We ran PBEsol+U on Pb<sub>3</sub>Ti<sub>2</sub>SnO<sub>9</sub> (space group P4/mmm) and found that its electron band mass is 0.77 mₑ. When GeSi<sub>2</sub>O<sub>6</sub> (space group C2) (+1% (001) biaxial strain) is calculated with PBE, the electron band mass is 0.54 mₑ.